| compound | symmetry | theory | result |
|---|---|---|---|
| PtInSn | F-43m, #216 | DFT (r2SCAN) | λ at the reflectance dip 600 nm; reflectivity at the dip 45 % |
| Sr3CeS7 | Imm2, #44 | r²SCAN+rVV10 | hole effective mass along b 1.0 m₀; hole effective mass along the a axis 1.5 m₀ |
| Rb7K5O6 | Amm2 | r²SCAN+rVV10 | shortest K–O bond length 2.59 Å; shortest Rb–O bond length 2.64 Å |
| Cs2CuF6 | I4/mmm, #139 | DFT (r2SCAN) | E(VB) − E(VB−1) in the spin channel of the valence-band maximum 0.81 eV; E_VBM − E_VBM(opposite spin) 0.75 eV |
| EuPdH3 | Pm-3m, #221 | DFT (r2SCAN) | Eu 5d orbital occupancy per atom 1.5; EF-referenced center of mass of the occupied Eu 5d partial DOS -4.41 eV; Eu 4f orbital occupancy per atom 6.9; EF-referenced center of mass of the occupied Eu 4f partial DOS -0.27 eV; Pd 4d orbital occupancy per atom 9.2; EF-referenced center of mass of the occupied Pd 4d partial DOS -3.90 eV |
| Sc6Au5Sn | Immm, #71 | DFT (r2SCAN) | mean Sc Bader volume 11.3 Å3; mean Au Bader volume 28.4 Å3; mean Sn Bader volume 29.0 Å3 |
| NaSc(BH4)4 | Cmcm | DFT (r2SCAN) | band gap pressure coefficient -173 meV/GPa; calculated band-gap deformation potential dE_g/d ln V 1.47 eV; calculated dE_g^dir/d ln V 1.48 eV; incompressibility K 8.5 GPa |
| CoGaGe | P4/nmm, #129 | DFT (r2SCAN) | Fermi-level density of states 0.30 per eV per atom |
| Zn2CoO4 | P4122, #91 | r²SCAN+U | calculated dE_g^dir/d ln V 4.05 eV; logarithmic derivative of the magnetic moment with respect to volume 1.44; incompressibility K 185 GPa |
| Y6Ir2Ge | Immm, #71 | DFT (r2SCAN) | shortest Ir–Ir distance 2.59 Å; shortest Y–Ir bond length 2.73 Å; shortest Y–Ge bond length 3.09 Å |
| YMgCo | C2/m, #12 | DFT (r2SCAN) | shortest Co–Co distance 2.23 Å; shortest Mg–Co bond length 2.65 Å; shortest Y–Co bond length 2.85 Å |
| MnFeCoAl | F-43m, #216 | DFT (r2SCAN) | λ at the reflectance dip 440 nm; reflectivity at the dip 40 % |